Simulation summary

| Compound | Symmetry | Method | Remark | Energy relative to the R-3m structure [meV/atom] |
|---|---|---|---|---|
| ordered Sc$_{0.5}$In$_{0.5}$N | Pna2$_{1}$ | LDA | - | 67.33 |
| Ag | Im-3m | PET-OMat-S (machine-learned potential) | - | 21.70 |
| ordered Mg$_{0.75}$Zn$_{0.25}$O | Cmmm | rigid-ion Morse (force field) | - | 0.45 |
| graphite (C) | P63/mmc | non-SCC DFTB+LJ (tight binding) | doubtful: it includes the strain energy of another functional's geometry | -3.31 |
| ordered Hf$_{0.5}$Zr$_{0.5}$O$_{2}$ | P2$_{1}$/c | MACE-MPA-0 (machine-learned potential) | - | -41.19 |
| GaS | Fm-3m | PBE+D3(BJ) | doubtful | 167.1 |
| rock salt germanium carbide | Fm-3m | revPBE | doubtful: it includes the strain energy of another functional's geometry | 760.3 |